DFT results

| Compound | Symmetry | Case | Theory | Remark | Result |
|---|---|---|---|---|---|
| beta-Si3N4 (0001) surface, 6.0 NH2/nm² + 6.0 NH/nm² | - | reaction N-H* + Ta(NtBu)(NEt2)3 → N-Ta(NtBu)(NEt2)2* + HNEt2 (first ligand exchange), 1.50 nm² slab cell | r²SCAN+rVV10 | not checked against measurements | E_ads before reaction (negative = bound) -1.01 eV; reaction energy after desorption of the gaseous product, relative to the separated reactants -0.63 eV; energy of the separated products relative to the separated reactants, at the best site found -0.75 eV; E_rxn with the gaseous product still adsorbed, relative to the separated reactants -0.20 eV |
| O vacancy holding one H in amorphous In-Ga oxide (In:Ga = 1:5) | - | site average | HSE06 hybrid DFT | a learned potential made the glass; not checked against measurements | energy of reaction per H for incorporation of H from H2 gas into the vacancy, q = 0 before and +1 after filling, EF at CBM (negative = exothermic) -0.01 eV; energy of reaction per H for incorporation of H from H2 gas into the vacancy, q = +2 before and +1 after filling, EF at CBM (negative = exothermic) -0.92 eV |
| gas-phase reaction YBr3 → YBr2 + Br | - | - | ωB97M(2)//PBE0-D3(BJ) | not checked against measurements | bond dissociation energy at 298 K (as an enthalpy) 445.0 kJ mol⁻¹ |
| amorphous SiO2 with a surface OH density of 4.1 nm⁻² | - | band of the Si-O stretch of OH bonded to Si (mixed with the motion of the slab's own bonds; the lower in wavenumber of 2 such; one mode per cell) at the reacting site before the step O-H* + SiMe3Cl → O-SiMe2Cl* + CH4, lateral cell size 1.5 nm² | r²SCAN+rVV10 | one small patch, and a learned potential made the glass; less sure, as it couples to atoms that were held | relative weight of the specified vibration in the band 60 % |
| α-Ti | P63/mmc | substitutional Hf | DFT (PBEsol) | this method missed its lab check | defect relaxation volume 5.0 Å³; slope of the defect formation energy versus biaxial strain in the (001) plane (tensile positive) -47 meV/%; dE_f/dε (uniaxial stress ∥ [100], tensile ε > 0) -13 meV/% |
| dissociation of adsorbed Ir(CH2CHCH2) into Ir* and CH2CHCH2* on Ir(211) | - | - | RPBE//rev-vdW-DF2 | - | activation barrier relative to the adsorbed reactant 1.24 eV |
| amorphous 1:3:6 indium-gallium-zinc oxide | - | Ga atom (bonded to 4 O; 2.49 Å from the defect) at an O vacancy (charge +2; the missing O was bonded to 1 Ga and 3 Zn; nearest metals Zn at 2.1 Å, Zn at 2.4 Å, Ga at 2.5 Å, Ga at 2.9 Å and Zn at 3.2 Å) | LAK on r²SCAN geometries | such values missed their lab check; a learned potential made the glass; the structure isn't a minimum in HSE06; includes a lasting rearrangement of the glass; the sign means little, as η is near 1 | C_Q (e²qQ/h) of ⁷¹Ga -9.4 MHz |
| amorphous indium zinc oxide with an atomic In:Zn ratio of 1:5 | - | Zn atom (bonded to 4 O; 3.98 Å from the defect) at an O vacancy holding one H (charge -1; as H on metal; the missing O was bonded to 1 In and 3 Zn; nearest metals Zn at 1.8 Å, Zn at 2.2 Å, In at 2.3 Å, Zn at 2.5 Å and Zn at 3.1 Å) | r2SCAN meta-GGA | such values missed their lab check; a learned potential made the glass; it may ionize in a larger cell; metals trap two of the electrons, and in HSE06 such forms are almost never as stable as charge +1; the sign means little, as η is near 1 | C_Q(⁶⁷Zn) 34.8 MHz; EFG asymmetry parameter η 0.99 |
| nitrogen vacancy near the a-Al2O3/a-Si3N4 interface | - | mixed Al/Si coordination (2 Al, 2 Si), 0.2 Å inside a-Si3N4 from interface 2 | HSE06 hybrid DFT | one site in one model; a metastable level; the defect moves or rebonds away from this site; includes a wider rearrangement of the stack; this method missed its lab check | thermodynamic transition level ε(+2/+1) relative to the valence band maximum of amorphous Si3N4 0.93 eV; EC − Et (+2/+1, a-Si3N4) 3.52 eV; thermodynamic transition level ε(+2/+1) relative to the valence band maximum of amorphous Al2O3 3.07 eV; EC − Et (+2/+1, a-Al2O3) 2.37 eV |
| amorphous gallium zinc oxide with an atomic Ga:Zn ratio of 1:1 | - | Zn atom (bonded to 4 O; 3.39 Å from the defect) at interstitial H (charge -1; as H on metal; nearest metals Ga at 1.6 Å, Ga at 2.2 Å, Ga at 3.0 Å, Zn at 3.1 Å and Zn at 3.3 Å) | r2SCAN meta-GGA | not checked against measurements; a learned potential made the glass; usually not the lowest form at this charge; without the cell's charged background, about 0.2 eV higher per unit of positive charge; with the core hole its sign may differ | initial-state Zn 1s core-level binding energy shift relative to the Zn average in the defect-free film 0.32 eV; initial-state Zn 1s core-level binding energy shift relative to the same atom in the defect-free structure 0.04 eV |
| otherwise Cl-covered Si(001)-2×1 with rebonded SB steps | - | reaction CH3* + H* → CH4(g) (recombinative desorption) at two neighbouring rebonded atoms at a step's foot (Si-CH3 and Si-H), 4.73 nm² cell | transition-state theory on RPBE//r²SCAN+rVV10 | r2SCAN+rVV10 missed its lab check on barriers; a state with two lone dangling bonds may have a lower, spin-polarized form | log10(k/s⁻¹) at 400 °C -7.2; log10(k/s⁻¹) at 600 °C -2.5; log10(k/s⁻¹) at 800 °C 0.5; log10(k/s⁻¹) at 1000 °C 2.5 |
| the gas-phase dissociative ionization e⁻ + nPrCOOH → nPr⁺ (rearranged) + HOCO + 2 e⁻ | - | parent molecule: butyric acid | ωB97M-V//ωB97X-D3(BJ) | - | reaction threshold energy from thermochemistry at 0 K 11.14 eV |
| Hf0.5Zr0.5O2 (polar orthorhombic Pca2₁) doped with Mg on 3.12% of the cation sublattice and charge-balanced by vacancies on 1.56% of O sites | - | (001) film under -1% biaxial strain, one quasirandom Zr16Hf15MgO63 supercell, lowest of the unconstrained polarization-reversal paths found, 32 f.u. reversed | r²SCAN+rVV10 | - | volume per cation at the transition state 33.05 Å³; calculated band gap (at the transition state) 4.21 eV |
| substrate-free ZrO2 film 2 cation layers thick, cut parallel to the (-111) plane of the monoclinic P21/c crystal | - | double-sided H2O adsorption, 4 per side per 44 Å² cell | PBEsol on r²SCAN+rVV10 geometries | the same calculation in r2SCAN+rVV10 missed its lab check | surface energy γ (mean of both faces, relative to the crystal and free H2O at 0 K) -0.49 J m-2; E_ads per H2O on the clean slab (negative if exothermic) -1.072 eV |
| electron-induced heterolytic cleavage SiBr3I → SiBr3⁺ + I⁻ in the gas phase | - | - | PBE0-D3(BJ)//ωB97X-D3(BJ) | not checked against measurements | reaction threshold energy from thermochemistry at 0 K 7.63 eV |
| the aqueous cleavage of the Si-N bond of Si(NH2)2F-NHSiH3 (a cluster model of silicon nitride) by OH⁻ | - | 1 further explicit water, etchant at 1 mol/L, associative path | ωB97M-V/SMD//B3LYP-D4 | this method missed its lab check; with so few waters the separated reactants lie too high, so the etchant seems too reactive | reactant-complex free energy at 25 °C, referenced to the free reactants 18.8 kJ mol⁻¹; Gibbs free energy change at 25 °C from the separated reactants to transition state 1 (Si-O bond-forming step) 38.7 kJ mol⁻¹; ΔG for forming the first intermediate, an adduct, from the separate reactants at 25 °C -24.9 kJ mol⁻¹; second-intermediate free energy referenced to the free reactants (adduct, 25 °C) 17.4 kJ mol⁻¹; Gibbs energy ΔG of the post-reactive complex relative to the reactants at infinite separation (25 °C) -37.9 kJ mol⁻¹ |
| underdense amorphous InGaZnO4 of density 4.75 g/cm³ | - | O atom (bonded to 3 Ga at 1.84 to 1.96 Å), non-defective cell, melt-quench realization 6 | r²SCAN with semicore states | such values missed their lab check; a learned potential made the glass | C_Q(¹⁷O) 5.25 MHz |
| Pd at the coincidence-site-lattice interface Cu(111)/bcc Ta(110) | - | solute coverage 1 atom per 0.78 nm², 14:10 coincidence cell, 10.2° rotation, Ta strained 3.1% and -2.7% | RPBE | not checked against measurements; an idealized interface, with no sites tried inside the Ta | lowest segregation energy, referenced to a substitutional site in bulk Cu (negative values favour segregation) -0.42 eV |
| a 2-atom Ti cluster on bare cubic TaN(100), distorted | - | lowest flat-lying form | DFT (PBEsol) | a soft, vacancy-free slab, unlike the real crystal | shortest intracluster Ti–Ti distance 2.51 Å; closest contact with a surface N atom 1.91 Å; overall charge state of the cluster from Bader charge analysis 1.14 e; total Hirshfeld spin moment of the cluster 0.8 Bohr magnetons; cluster adhesion energy referenced to the unrelaxed gas-phase cluster in its supported shape (positive means bound) 7.12 eV |
| the gas-phase dissociative ionization e⁻ + RuCpMe(CO)2 → RuCpMe(CO) + CO⁺ + 2 e⁻ | - | - | r²SCAN-D4//ωB97X-D3(BJ) | not checked against measurements | reaction threshold energy from thermochemistry at 0 K 16.21 eV |
| zinc-blende GaP | F-43m | F on P's site, charge +2, F relaxed off the site, no free-carrier scattering, 1e20 defects/cm³ | HSE06 (partly with r²SCAN force constants) + T-matrix and Boltzmann transport | the same calculation in r2SCAN missed its lab check on dopants that give free carriers; the defect's scattering is probably a little low | mode-averaged phonon-defect scattering rate at 0.5 THz with only the interatomic force constants (IFCs) perturbed 0.064 ns⁻¹; mode-averaged phonon-defect scattering rate at 1 THz with only the interatomic force constants (IFCs) perturbed 1.3 ns⁻¹; mode-averaged phonon-defect scattering rate at 1.5 THz with only the interatomic force constants (IFCs) perturbed 11 ns⁻¹; mode-averaged phonon-defect scattering rate at 2 THz with only the interatomic force constants (IFCs) perturbed 66 ns⁻¹; mode-averaged phonon-defect scattering rate at 3 THz with only the interatomic force constants (IFCs) perturbed 76 ns⁻¹ |
| Pt | Fm-3m | free-standing wire, 0.44 nm across and running along [111],, 7 atoms/cell | RPBE on rescaled PBEsol geometries | - | g(EF), electronic density of states per atom at the Fermi level 2.60 states/(eV atom) |
| (CH3)3CNH* dissociation to (CH3)3CN* and H* on the Mo/N termination of β-Mo2N(001) | - | - | optB88-vdW//rev-vdW-DF2 | not checked against measurements | reaction energy at infinite separation of the adsorbed species -0.28 eV |
| B-O bond breaking by acid hydrolysis (H3O⁺, aqueous) in the B(OH)2-OB(OH)2 cluster model of B2O3 | - | plus 3 explicit H2O, etchant conc. 1 M, proceeding associatively | PBE0-D3(BJ)/SMD//B3LYP-D4 | this method missed its lab check; probably too high, as the hydronium must stay beside the bond | Δ‡G at 25 °C (greatest increase from the reactants or any preceding local minimum) 63.1 kJ mol⁻¹; log10 of the Eyring rate constant per bond (s⁻¹) at 25 °C and 1 M etchant 1.7 |
| electron-impact ion-pair formation from gas-phase CH3CHF2 yielding CHF2⁺ and CH3⁻ | - | parent molecule: 1,1-difluoroethane | PBE0-D3(BJ)//ωB97X-D3(BJ) | not checked against measurements | reaction threshold energy from thermochemistry at 0 K 12.84 eV |
| Ru(0001) (clean surface) | - | reaction Hf(NMe2)4 → Hf(NMe2)3* + NMe2* (Hf(NMe2)4 = tetrakis(dimethylamido)hafnium) at a full inhibitor layer of 1-hexyne (bound by BuCCH → C6H9* + ½ H2; 6.3 per nm²), 1.57 nm² surface unit cell, gas-phase pressure of 10 Pa | transition-state theory on r²SCAN+rVV10 | not checked against measurements; a structure isn't fully relaxed; a surface atom is drawn up, over an unknown barrier; from a constrained structure, not a true saddle; the final products' energy is unknown; with estimated vibrations | log10(net TOF / s⁻¹) at 150 °C, without competing reactions -98.9; log10(net TOF / s⁻¹) at 250 °C, without competing reactions -81.3; log10(net TOF / s⁻¹) at 350 °C, without competing reactions -69.3 |
| interstitial H in amorphous In-Ga-Zn oxide (In:Ga:Zn = 2:1:3) | - | charge +1, as a hydroxyl whose O is bonded to Zn at 2.06 Å, In at 2.08 Å, Zn at 2.14 Å, with the next O 1.49 Å from H | r2SCAN meta-GGA | a learned potential made the glass; this method's wavenumbers just missed their lab check | harmonic O–H stretch wavenumber 2371 cm-1; oxygen–hydrogen bond length 1.037 Å; q_Bader(H) 0.62 e |
| adsorbed SiF on the (110) surface of molybdenum | - | simulation cell of 1.12 nm² in the surface plane | RPBE//rev-vdW-DF2 | - | adlayer energy of formation normalized per adsorbate, 13.4 adsorbates per nm², reference gases HF, SiH4 and H2 -1.50 eV |
| 2H-MoS2 | P63/mmc | C on the S site, 2H polytype, at the measured lattice, charge -2, atom: S with 3 Mo at 2.42 Å and 1 C at 2.76 Å, 2.8 Å from the defect | r2SCAN meta-GGA | - | ground-state Bader charge of S -0.65 e; shift in the QTAIM atomic charge of S from its value in the defect-free crystal -0.02 e |
| GaN:Cd (P63mc, [Cd] = 1.2×10²¹ cm⁻³, 2.78% of Ga sites) | - | neutral dopants in a periodic supercell, undoped r2SCAN lattice parameters, without SOC | TASK on r²SCAN geometries | not checked against measurements; its carriers are neither clearly free nor bound | net magnetic moment per dopant 0.94 Bohr magnetons; magnetisation projected onto the Cd atom 0.05 Bohr magnetons; magnetic moment on the atoms neighboring Cd 0.44 Bohr magnetons |
| 4H-SiC(0001) with 1 ML of OH atop the surface Si atoms | - | band of the rock of CH3 bonded to Si (mixed with the antisymmetric Si-C stretch of CH3 bonded to Si; the 2nd highest in wavenumber of 3 such; 2 modes per cell) at the reacting site after the step O-H* + SiMe3(NMe2) → O-SiMe3* + HNMe2, lateral cell size 1.0 nm² | rev-vdW-DF2 | an idealized termination; the product may have lower forms | intensity-weighted centroid of the harmonic frequencies 752 cm-1 |
| the gas-phase dissociation In(EtCp)Me → InMe + EtCp | - | - | ωB97M-V//ωB97X-D3(BJ) | not checked against measurements | bond dissociation energy D_0 1.09 eV |